At the r2SCAN+rVV10 level, a surface Zn atom (bonded to 3 O, and to C of the adsorbate; 1.1 Å below the adsorbate-free surface's top heavy atom) beside intact adsorbed C2H4 on hydroxylated wurtzite ZnO(0001), with 5.6 bridging OH per nm² (coverage 0.92 per nm²) (remark: the slab has an unscreened polarization field; a bond of the surface opens) shows a shortest bond length Zn-O of 2.01 Å, a longest bond length Zn-O of 2.03 Å and a bond length Zn-C (to the adsorbate) of 2.01 Å.